First-principles data

Q: What does PBEsol give for NaLiScSbS4 [P2/m]?
A: The average distance from Na to its 6 nearest neighbors is 2.830 Å and the average distance from Li to its 6 nearest neighbors is 2.696 Å.